## amorphous InGaZnO4 of low density (4.75 g/cm³), In atom (bonded to 5 O at 2.05 to 2.27 Å), defect-free, quenched sample 3
r2SCAN with semicore states results
remark: such values missed their lab check, which had only other elements; a learned potential made the glass
¹¹⁵In nuclear quadrupole coupling constant (C_Q): -184 MHz